uncoated rutile-phase SnO₂(110), ordered monolayer of the carboxylic acid C8H8O2 (R-COOH → RCOO* + H*, R = benzyl, H* on a surface anion), 3.11 molecules/nm², 2 per cell by BEEF-vdW on rev-vdW-DF2 geometries (remark: not checked against measurements; sensitive to the slab's thickness) -> reaction energy per molecule (from the uncoated surface and the gas, negative if favourable) -2.37 eV